GGA-PBE predicts that a (112̄0)-oriented surface of MgCdS₂ (No. 166) (film thickness 11.4 Å) has an ionization potential (IP) of 5.2 eV. GGA-PBE predicts that a (100)-oriented surface of anti-rutile dititanium nitride (film thickness 19.8 Å) has an average nearest-neighbor distance of 2.065 angstrom, a separation of the film's two opposite outermost atomic planes of 18.84 angstrom and a shortest nearest-neighbor distance of 1.979 angstrom.